Within r2SCAN ΔSCF on r2SCAN+rVV10 geometries, an F atom (in F4W; bonded to W, and to W of the surface; F-W 1.98 Å, F-surface W 2.27 Å; one of 2 alike) of the adsorbed product of the step WF5* → WF4* + F* (earlier: WF6 dissociates at its bond to F) on clean W(110) (surface coverage 0.88 nm⁻²) (remark: its lab check passed, but had no case like this; the product may have lower forms) is found to have a binding energy of the F 1s photoemission line (zero at the Fermi level, calibrated using one measured line) of 684.89 eV.

A surface F atom (bonded to Si of the adsorbate; accepting an H bond from N; 0.7 Å above the adsorbate-free surface's top heavy atom) beside reacted SiMe3Cl (split into C3H9FSi (with F from the slab, with no bond to the surface) and Cl (on Ga)) on GaN(10-10), with one F on each top Ga and one H on each top N (coverage 1.01 per nm²) was studied in PBEsol ΔSCF on r2SCAN+rVV10 geometries (remark: its lab check passed, but had no case like this; other products may be lower), where its binding energy Eb of the fluorine 1s level with respect to the vacuum level of the surface without adsorbates (calibrated to one measured line) equals 691.67 eV.

An F atom (bonded to C) of intact adsorbed CF on Ru(0001) with 1 ML of H in fcc sites (surface coverage 0.99 nm⁻²) was studied in RPBE ΔSCF on r2SCAN+rVV10 geometries (remark: its lab check passed, but had no case like this; at best metastable, as a reacted form is lower; a bond of the surface opens), where its binding energy of the F 1s photoemission line (zero at the Fermi level, calibrated using one measured line) equals 685.97 eV.

An F atom (bonded to Cl; F-Cl 1.70 Å) of intact adsorbed ClF3 on amorphous HfO2 with 6.7 F atoms/nm² (surface coverage 0.84 nm⁻²) was studied in HSE06 ΔSCF on r2SCAN+rVV10 geometries (remark: its lab check passed, but had no case like this; one small patch, and a learned potential made the glass; the surface is metastable, as it has a lower form; partly dissociated, with a bond stretched by over 18%; at best metastable, as a reacted form is lower; less sure, as electrons probably drifted into a level that the hole pulls down), where its binding energy Eb of the fluorine 1s level with respect to the vacuum level of the surface without adsorbates (calibrated to one measured line) equals 690.53 eV.